Calculated properties

Within rSCAN, the magnesium mercury zinc selenide MgHgZn₃Se₅ (Imm2, no. 44) is found to have a calculated direct gap Eg,dir of 1.191 eV.

Within r²SCAN+D3(BJ), silicon tetrafluoride (C2/c, no. 15) is found to have a calculated direct gap Eg,dir of 8.952 eV.

Within PBEsol+D3(BJ), Ca₂GeS₄ (P2₁/m, no. 11) (+2.4% strain applied along the [001] axis) is found to have a calculated direct gap Eg,dir of 2.248 eV.

Nb₄Ir₄Ga₂BiSb (I4̄, no. 82) (+2.25% shear deformation between [110] and [001]) was studied in r²SCANh+SOC, where its calculated direct gap Eg,dir equals 1.135 eV.

As₂SO₂ (C2, no. 5) (+4.5% equibiaxial strain in (001), other strain components zero) was studied in HSE12, where its calculated direct gap Eg,dir equals 4.225 eV.

cubic sodium tantalate (Pm3̄m, no. 221) was studied in r²SCAN, where its calculated direct gap Eg,dir equals 3.568 eV. Experimentally, NaTaO3 (orthorhombic perovskite, Pnma) has a band gap of 4.0 eV.

Within HSE, Cs₂N₃Br (P4/mbm, no. 127) is found to have a calculated direct gap Eg,dir of 5.285 eV.

Within HSE12s, C₁₆H₄I₄N₄ (P1̄, no. 2) (at a pressure of 1.5 GPa) is found to have a calculated direct gap Eg,dir of 1.821 eV.

Within HSE06+D3, stibnite (antimony sulfide) (+2.25% shear deformation between [001] and [010]) is found to have a calculated direct gap Eg,dir of 2.002 eV, an E(ε) − E(0) of 1.170 meV/atom and a stress in shear of 0.682 GPa. In experiments on unstrained Sb2S3 (Pnma), the smallest direct gap is 1.72 eV (single crystal, direct, optical absorption).

Within EV93, LiLa₂AgO₂Se₂ (P4̄m2, no. 115) is found to have a calculated direct gap Eg,dir of 2.427 eV.

Within GGA-PBEsol, Rb₃SiTe₃ (C2/m, no. 12) (with the lattice vectors of K₃SiTe₃) is found to have a calculated direct gap Eg,dir of 2.022 eV.

the rubidium silver bromide Rb₂AgBr₇ (I4/mmm, no. 139) was studied in HSE, where its calculated direct gap Eg,dir equals 1.310 eV and its directional harmonic mean hole mass ⟨1/mh*⟩⁻¹ equals 0.559 m0.